{"formula": "a free-standing (100) film of 8 cation layers cut from tetragonal (P42/nmc) ZrO2", "case": "indexed on a 3.6 × 3.6 × 5.2 Å cell, 2×1 cell, bare", "xc": "r2SCAN+rVV10", "remark": "not checked against measurements; the film left that phase as it relaxed, and what it became depends on the search", "excess energy per surface area (mean of both faces, relative to the crystal) [J/m²]": 1.582, "energy relative to the bulk monoclinic (P21/c) phase [meV per cation]": 522.5, "magnitude of the difference between its faces' vacuum levels [eV]": 0.00}
{"formula": "a free-standing (111) film of 5 cation layers cut from cubic P-43m HfO2", "case": "with 2 × (O replaced by NH) on each face per 44 Å² cell", "xc": "r2SCAN+rVV10", "remark": "not checked against measurements; the film left that phase as it relaxed, and what it became depends on the search", "excess energy per surface area (mean of both faces, relative to the crystal and free NH3 and H2O at 0 K) [J/m²]": 2.123, "energy relative to the bulk monoclinic (P21/c) phase and free NH3 and H2O at 0 K [meV per cation]": 740.6}
{"formula": "freestanding (111)-oriented Hf₀.₅Zr₀.₅O₂ thin film 5 cation layers thick, cut from the ferroelectric orthorhombic Pca2_1 phase", "case": "P ∥ c, alternating Hf/Zr planes, 6 H₂O(ads)/45 Å² on each face", "xc": "r2SCAN+rVV10", "remark": "not checked against measurements; includes the effect of the field from its faces' net charge", "excess energy per surface area (mean of both faces, relative to the crystal and free H2O at 0 K) [J/m²]": -0.694, "energy relative to the bulk monoclinic (P21/c) phase and free H2O at 0 K [meV per cation]": -157.9}